DFT-r2SCAN predicts that Ba2In4Ga3Ge (P-4m2) has a Ba 5d projected DOS at the Fermi level (states/eV per Ba atom) of 0.15, an In 5s projected DOS at the Fermi level (states/eV per In atom) of 0.032, an In 5p projected DOS at the Fermi level (states/eV per In atom) of 0.14, a Ga 4s projected DOS at the Fermi level (states/eV per Ga atom) of 0.030, a Ga 4p projected DOS at the Fermi level (states/eV per Ga atom) of 0.22 and a Ge 4s projected DOS at the Fermi level (states/eV per Ge atom) of 0.072.
r²SCAN+U predicts that hexagonal Cs<sub>2</sub>NaFeF<sub>6</sub> (R-3m) has a bulk elastic modulus of 39 GPa.
DFT-r2SCAN gives rhombohedral Li<sub>2</sub>Au<sub>4</sub>AlSn (R-3m) a lightness in the CIE L*a*b* color space of 87, a CIE a* of 1, a yellowness (b*) of -3 and a C* of 3.
r²SCAN+U gives tetragonal Ba<sub>2</sub>MnF<sub>6</sub> (I4/mmm) a Mn quadrupolar coupling constant C<sub>Q</sub> (absolute value) of 24.5 MHz and a highest-frequency Mn NQR line of 7.36 MHz.